Simulation summary

crystal	space group	system	functional	remark	ΔE_f [eV]
GaMg₂Rh	P6₃/mmc	neutral Ga-on-Rh antisite (GaRh), 32 atoms per supercell, pure elements as reference	MS-B86bl	doubtful: it includes the strain energy of another functional's geometry	0.67
ordered W₀.₂₅Mo₀.₇₅P₁.₅As₀.₅	Cm	neutral As-on-Mo antisite (AsMo) (site 3 of 3), 36 atoms per supercell, pure elements as reference	MACE-MPA-0 (machine-learned potential)	-	3.58
WMo4N5	P-6m2	neutral N vacancy (site 2 of 3), 40-atom cell, from the pure elements	hybrid DFT (HSE06)	doubtful: it includes the strain energy of another functional's geometry	-0.37
ordered In₀.₃₇₅Ga₀.₆₂₅Se₀.₆₂₅S₀.₃₇₅	P3m1	neutral vacant Se site (VSe) (site 1 of 5), 64 atoms per supercell, pure elements as reference	HSE06+D3(BJ)	doubtful: it includes the strain energy of another functional's geometry	3.58
HfNbTe₄	P3̄m1	neutral Hf-on-Nb antisite (HfNb), 24 atoms per supercell, pure elements as reference	r2SCAN+rVV10	doubtful: it includes the strain energy of another functional's geometry	-1.28
PtPdIn	C2/m	neutral Pt-on-Pd antisite, 36-atom cell, from the pure elements	PET-OMAD-S (machine-learned potential)	-	0.23
SrHf3As4	P63/mmc	neutral As vacancy (next to 6 Hf), 48-atom cell, from the pure elements	DFT (r2SCAN)	-	3.16
AlGaLaY	F4̄3m	neutral La-on-Y antisite (LaY), 32 atoms per supercell, pure elements as reference	DFT (LDA)	doubtful: it includes the strain energy of another functional's geometry	0.15
RuSb₃Zr₅	P6₃/mcm	neutral Ru-on-Zr antisite (RuZr) (7-fold site), 36 atoms per supercell, pure elements as reference	DFT-PBEsol	-	1.35
CMoTi	R3m	neutral vacant C site (VC) (site 2 of 2), 24 atoms per supercell, pure elements as reference	r2SCAN+SOC	-	1.94
ordered Hf₀.₅Zr₀.₂₅Ti₀.₂₅O₂	C2/m	neutral vacant Hf site (VHf), 36 atoms per supercell, pure elements as reference	hybrid DFT (HSE06)	doubtful: it includes the strain energy of another functional's geometry	18.61
Sn3Ge2Se10	P-1	neutral Sn interstitial, 30-atom cell, from the pure elements	optB88-vdW	doubtful: it includes the strain energy of another functional's geometry	-0.02
Zr4GeP2	P21/m	neutral Zr vacancy (next to 2 Ge and 2 P), 28-atom cell, from the pure elements	r2SCAN+rVV10	-	3.36
As₃In₆P₂Sb	P4̄m2	neutral In-on-As antisite (InAs) (site 2 of 2), 24 atoms per supercell, pure elements as reference	DFT (LDA)	doubtful: it includes the strain energy of another functional's geometry	1.88
Ga₂Hf	Cmmm	neutral vacant Hf site (VHf), Hf-rich environment, 36 atoms per supercell	DFT-PBEsol	-	2.30
F₆RhSr	R3̄m	neutral vacant F site (VF), 24 atoms per supercell, pure elements as reference	DFT-PBEsol	-	2.93
InSc	P4/mmm	neutral Sc-on-In antisite (ScIn), Sc-rich environment, 32 atoms per supercell	PET-OMat-S (machine-learned potential)	-	-0.07
Ge₁₁Si	R3	neutral vacant Si site (VSi), Si-rich environment, 48 atoms per supercell	DFT-PBEsol	doubtful	2.05
V6RhCo	Pm-3	neutral Rh vacancy, 32-atom cell, from the pure elements	BEEF-vdW	doubtful: it includes the strain energy of another functional's geometry	4.14
As₃Ga₇P₂Sb₂	P1	neutral vacant Sb site (VSb) (site 1 of 2), 28 atoms per supercell, pure elements as reference	r2SCAN+rVV10	-	2.96
FrRbSb₃	Fmmm	neutral Fr-on-Rb antisite (FrRb), 30 atoms per supercell, pure elements as reference	hybrid DFT (HSE06)	-	0.06
Pt₉Sc₂Y	P4/mmm	neutral vacant Pt site (VPt) (site 3 of 4), 24 atoms per supercell, pure elements as reference	r2SCAN+D3(BJ)+SOC	doubtful: it includes the strain energy of another functional's geometry	2.55
ZrTa2NbN4	P-6m2	neutral H interstitial, 32-atom cell, from the pure elements	DFT (r2SCAN)	-	0.63
Ge₂Si	C222₁	neutral vacant Ge site (VGe) (site 1 of 3), Ge-rich environment, 24 atoms per supercell	PET-MAD-S 1.6 (machine-learned potential)	-	2.22